Calculated properties

| compound | space group | theory | remark | result |
|---|---|---|---|---|
| BiScO3 (bismuth scandate) | P3m1, #156 | DFT-PBEsol | - | E_f -2.29 eV/atom |
| AlCuCs2I6 | Fm-3m, #225 | PET-OMAD-S (machine-learned potential) | without LO-TO splitting | top zone-centre optical mode 207 1/cm |